r2SCAN+rVV10 predicts that BaSbAs (space group Pm) has a total magnetic moment per atom of 0.00 μ_B/atom.